{"compound": "cobalt metal (Co)", "space_group": "#194", "system": "(30-32) surface, unreconstructed stepped surface, (10-11) terraces with closely spaced top two planes, edge termination second lowest in PBEsol energy, with 6-fold coordinated Co as its least coordinated atom", "method": "RPBE on rescaled PBEsol geometries", "remark": "not checked against measurements", "work function [eV]": 4.35, "observed": "Co (phase not stated): work function 5 eV (typical literature value)"}